Computed values

NbPd3In2 (P4/mmm) / DFT-r2SCAN / share of sunlight that a flat surface absorbs: 37 % / plasmonic quality −ε1/ε2 at 633 nm: 0.05 / reflectance at 633 nm: 45 % / transmittance of daylight through a film 10 nm thick: 29 % / contrast of the reflectance between polarisations at 633 nm: 5 points / ratio of the second-greatest to the greatest of the three principal plasma energies: 1